DFT results

Within Boltzmann equation in PET-MAD, on a structure that the potential relaxed and DFT didn't, NaTlSe2 (space group I-42d) (temperature: 300) is found to have an isotropic average of the lattice thermal conductivity κl at room temperature from MLP-based BTE calculations of 0.60 W/(m K), a κL along the highest-κL direction (BTE, MLIP, 300 K) of 0.64 W/(m K), a κL along the lowest-κ direction at room temperature (MLIP, BTE) of 0.52 W/(m K), a highest-to-lowest directional ratio of lattice thermal conductivity κl at room temperature obtained by solving the BTE with a machine learning potential (MLP) of 1.22, a MLIP-BTE average κ_lat at room temperature with no isotope scattering of 0.60 W/(m K) and a mean relative phonon linewidth at room temperature (BTE, machine-learning potential) of 7.0 %.

Pt2ZrO6 (space group P-31m) (temperature: 300, grain: 20) was studied in Boltzmann equation in PET-MAD (on a structure that the potential relaxed and DFT didn't), where its isotropic average of the lattice thermal conductivity κl at room temperature from MLP-based BTE calculations equals 24.10 W/(m K), its κL along the highest-κL direction (BTE, MLIP, 300 K) equals 27.60 W/(m K), its κL along the lowest-κ direction at room temperature (MLIP, BTE) equals 17.2 W/(m K), its highest-to-lowest directional ratio of lattice thermal conductivity κl at room temperature obtained by solving the BTE with a machine learning potential (MLP) equals 1.60, its MLIP-BTE average κ_lat at room temperature with no isotope scattering equals 24.50 W/(m K) and its mean relative phonon linewidth at room temperature (BTE, machine-learning potential) equals 0.6 %.

Within Boltzmann equation in PET-MAD, on a structure that the potential relaxed and DFT didn't, wurtzite ZnS (space group P63mc) (temperature: 300) is found to have an isotropic average of the lattice thermal conductivity κl at room temperature from MLP-based BTE calculations of 41.74 W/(m K), a κL along the highest-κL direction (BTE, MLIP, 300 K) of 42.73 W/(m K), a κL along the lowest-κ direction at room temperature (MLIP, BTE) of 41.24 W/(m K), a highest-to-lowest directional ratio of lattice thermal conductivity κl at room temperature obtained by solving the BTE with a machine learning potential (MLP) of 1.04, a MLIP-BTE average κ_lat at room temperature with no isotope scattering of 46.25 W/(m K) and a mean relative phonon linewidth at room temperature (BTE, machine-learning potential) of 1.8 %. As measured, ZnS (phase not stated) has a thermal conductivity of 27 W/(m K) (grade ZnS(m)).

CuGaGe2P4 (space group I-42m) (temperature: 300) was studied in Boltzmann equation in PET-MAD, on a structure that the potential relaxed and DFT didn't, where its isotropic average of the lattice thermal conductivity κl at room temperature from MLP-based BTE calculations equals 38.59 W/(m K), its κL along the highest-κL direction (BTE, MLIP, 300 K) equals 39.32 W/(m K), its κL along the lowest-κ direction at room temperature (MLIP, BTE) equals 37.13 W/(m K), its highest-to-lowest directional ratio of lattice thermal conductivity κl at room temperature obtained by solving the BTE with a machine learning potential (MLP) equals 1.06, its MLIP-BTE average κ_lat at room temperature with no isotope scattering equals 40.83 W/(m K) and its mean relative phonon linewidth at room temperature (BTE, machine-learning potential) equals 0.9 %.